First-principles data

When P at the Ge position (next to 3 Si and 1 Sn) in SnSi₅Ge₆ [P2] (substituted fraction x = 1/12) is calculated with SCAN, the calculated widest gap near the Fermi level is 0.430 eV and the calculated gap between filled and empty levels is 0.000 eV.

We ran HSE06 on neutral interstitial Y in melilite-type Be₂Y₂SiO₇ (48 atoms/cell) and found that its calculated widest gap near the Fermi level is 4.513 eV, its calculated gap between filled and empty levels is 0.890 eV, its net spin moment of the cell is 1 μB and its largest spin moment on one atom is 0.250 μB.

In experiments on undoped Ga2O3 (α, corundum, R-3c), the band gap is 5.1 eV. We ran r²SCAN+D3(BJ)-ATM on Au substituting for Ga in α-Ga2O3 [R-3c] (1 in 16) (remark: doubtful) and found that its calculated widest gap near the Fermi level is 1.262 eV.

When In₃Ga₄P₄As₃ [R3m] is calculated with HISS, the calculated widest gap near the Fermi level is 1.228 eV and the calculated gap between filled and empty levels is 1.228 eV.

When a neutral Zn vacancy in MgCdZnSe3 [P3m1] (54-atom cell) is calculated with HSE06, the calculated widest gap near the Fermi level is 1.766 eV and the largest spin moment on one atom is 0.267 μB.

When Cu at the Mg position (site 3 of 3) in Mg₃Cd₂Zn₂O₇ [Cm] (substituted fraction x = 1/9) is calculated with r²SCAN+D3(BJ), the calculated widest gap near the Fermi level is 0.836 eV and the calculated gap between filled and empty levels is 0.836 eV.

We ran r²SCAN+rVV10 on As substituting for Sb (11-fold site) in Ti2Ru3Sb2 [R3m] (1 in 14) and found that its calculated widest gap near the Fermi level is 0.535 eV and its calculated gap between filled and empty levels is 0.535 eV.

Experimentally, Ga0.75Al0.25As (alloy, F-43m) has a band gap of 1.81 eV (film, 300 K, direct, reflectivity). When Si at the Al position (site 2 of 2) in ordered Ga₀.₇₅Al₀.₂₅As [R3m] (substituted fraction x = 1/6) is calculated with HSE06, the calculated widest gap near the Fermi level is 1.334 eV and the calculated gap between filled and empty levels is 0.000 eV.

When Bi substituting for Sb in Ca2ScSbO6 [P21/c] (1 in 4) is calculated with EV93, the calculated widest gap near the Fermi level is 2.828 eV and the calculated gap between filled and empty levels is 2.828 eV.

When CdHgSSe [Pmn21] is calculated with HISS, the calculated widest gap near the Fermi level is 1.283 eV and the calculated gap between filled and empty levels is 1.283 eV.

When Al at the Ga position (site 4 of 6) in Ga₆Te₃SeS₂ [Cm] (substituted fraction x = 1/18) is calculated with MVS, the calculated widest gap near the Fermi level is 2.047 eV and the calculated gap between filled and empty levels is 2.047 eV.

When MgV₂O₆ [C2/m] is calculated with HISS (remark: doubtful: a label or description may not fit the structure that was computed), the calculated widest gap near the Fermi level is 4.901 eV and the calculated gap between filled and empty levels is 4.901 eV.

We ran r²SCANh on neutral interstitial O in hexagonal LaH₃O₃ (28 atoms/cell) and found that its calculated widest gap near the Fermi level is 5.272 eV and its calculated gap between filled and empty levels is 5.272 eV.

We ran DD-RSH-CAM on AgCd₂AlTe₄ [I4̄2m] and found that its calculated widest gap near the Fermi level is 1.964 eV and its calculated gap between filled and empty levels is 1.964 eV.

When Y3NbO7 [C2221] is calculated with ωB97X, the calculated widest gap near the Fermi level is 9.546 eV and the calculated gap between filled and empty levels is 9.546 eV.

We ran HSE06 on In₂AlP₃ [P3m1] and found that its calculated widest gap near the Fermi level is 2.026 eV and its calculated gap between filled and empty levels is 2.026 eV.